Simulation summary

| Formula | System | Method | Remark | BDE(0 K) [eV] |
|---|---|---|---|---|
| the gas-phase dissociation SbPhCl2 → SbCl2 + Ph | - | ωB97M-V//ωB97X-D3(BJ) | not checked against measurements | 2.92 |
| RhH(CO)4 → RhH(CO)3 + CO (gas phase) | - | r²SCAN-D4//ωB97X-D3(BJ) | not checked against measurements | 1.02 |
| gas-phase dissociation IrCp(C2H4)2 → Ir(C2H4)2 + Cp | - | ωB97M-V//ωB97X-D3(BJ) | not checked against measurements | 3.73 |
| gas-phase dissociation Mo(NtBu)Cl → Mo(NtBu) + Cl | - | B2GP-PLYP-D3(BJ)//ωB97X-D3(BJ) | not checked against measurements; a ground state's spin is unsure; spin-contaminated | 5.05 |
| splitting of a free AlOF2 molecule into neutral AlOF and F fragments | - | r²SCAN-D4//ωB97X-D3(BJ) | not checked against measurements | 5.02 |
| gas-phase dissociation SiEt3Cl → SiEt2Cl + C2H5 | - | ωB97M-V//ωB97X-D3(BJ) | not checked against measurements | 3.86 |
| gas-phase dissociation Ir(MeCp)2 → Ir(MeCp) + MeCp | - | B2GP-PLYP-D3(BJ)//ωB97X-D3(BJ) | not checked against measurements | 4.98 |
| gas-phase dissociation SeH(SMe) → Se(SMe) + H | - | PBE0-D3(BJ)//ωB97X-D3(BJ) | not checked against measurements | 2.65 |
| reaction RhCl(g) → Rh(g) + Cl(g) | - | PBE0-D3(BJ)//ωB97X-D3(BJ) | not checked against measurements; a ground state's spin is unsure; an atom's spin-orbit lowering may be too small | 3.51 |
| splitting of a free WF4Cl molecule into neutral WF4 and Cl fragments | - | CCSD(T)//ωB97X-D3(BJ) | not checked against measurements | 3.12 |
| reaction MnF(g) → Mn(g) + F(g) | - | r²SCAN-D4//ωB97X-D3(BJ) | not checked against measurements | 5.17 |
| splitting of a free HfOCl2 molecule into neutral HfOCl and Cl fragments | - | PBE0-D3(BJ)//ωB97X-D3(BJ) | not checked against measurements | 4.88 |
| Mo(C4H6)(CO)2 → Mo(C4H6)(CO) + CO (gas phase) | ligand: butadiene | B2GP-PLYP-D3(BJ)//ωB97X-D3(BJ) | not checked against measurements | 2.05 |
| splitting of a free GaH2(NiPr2) molecule into neutral GaH(NiPr2) and H fragments | - | r²SCAN-D4//ωB97X-D3(BJ) | not checked against measurements | 3.34 |
| dissociation of gaseous Ag(NH3) into Ag and NH3 | - | PBE0-D3(BJ)//ωB97X-D3(BJ) | not checked against measurements | 0.24 |
| gas-phase dissociation NHiPr → MeCH=NH + CH3 | parent molecule: isopropylaminyl radical | B2GP-PLYP-D3(BJ)//ωB97X-D3(BJ) | not checked against measurements | 0.63 |
| splitting of a free ZrF2(OH)2 molecule into neutral ZrF(OH)2 and F fragments | - | PBE0-D3(BJ)//ωB97X-D3(BJ) | not checked against measurements | 6.56 |
| the gas-phase dissociation Hf(SiCl3)Cl3 → Hf(SiCl3)Cl2 + Cl | - | PBE0-D3(BJ)//ωB97X-D3(BJ) | not checked against measurements | 5.40 |
| gas-phase dissociation LaH(OMe)2 → LaH(OMe) + OCH3 | - | r²SCAN-D4//ωB97X-D3(BJ) | not checked against measurements | 4.52 |
| ZrF2(OH) → ZrF2 + OH (gas phase) | - | PBE0-D3(BJ)//ωB97X-D3(BJ) | not checked against measurements; a ground state's spin is unsure | 5.59 |
| gas-phase dissociation Se(OH)(OMe) → Se(OH) + OCH3 | - | B2GP-PLYP-D3(BJ)//ωB97X-D3(BJ) | not checked against measurements | 2.41 |
| splitting of a free InCl2(PH3) molecule into neutral InCl(PH3) and Cl fragments | - | B2GP-PLYP-D3(BJ)//ωB97X-D3(BJ) | not checked against measurements | 2.02 |
| gas-phase dissociation InMeBr2 → InMeBr + Br | - | B2GP-PLYP-D3(BJ)//ωB97X-D3(BJ) | not checked against measurements | 3.40 |
| splitting of a free AlF(OH)2 molecule into neutral Al(OH)2 and F fragments | - | B2GP-PLYP-D3(BJ)//ωB97X-D3(BJ) | not checked against measurements | 6.71 |